Computed values

HSE06 gives Al on Hf's site next to Sc on Hf's site in HfO2 (Pca21) (charge -1, spin 1/2, about C1 symmetry, nucleus: Sc with 7 O at 2.04 to 2.57 Å, part of the defect, 2.57 Å from the atom with the most spin) (remark: this charge is never the stable one; the electron may be partly the host's own) a local spin population from Voronoi analysis of -0.002 electrons, a s contribution to the site's PAW-sphere spin magnetisation of -0.001 electrons and an atomic d spin population ρd (PAW sphere) of -0.002 electrons. DD-PBE0 on HSE06 geometries gives the Sc_{Si}-O_{i} complex in 4H-silicon carbide (4H polytype, charge +1, spin 1, on the quasi-cubic site of Si, about C1 symmetry, nucleus: Si with 4 C at 1.85 to 1.88 Å, 3.76 Å from the atom with the most spin) (remark: the ground state is unsure) a local spin population from Voronoi analysis of 0.000 electrons. DD-PBE0 on HSE06 geometries gives the Te_{Si}-F_{i} complex in silicon (charge 0, spin 1/2, about C3v symmetry, nucleus: Si with 4 Si at 2.35 to 2.36 Å, 5.78 Å from the atom with the most spin, mean of 3 alike) (remark: the cell is far too small for this state; sensitive to the k-mesh) a local spin population from Voronoi analysis of 0.004 electrons.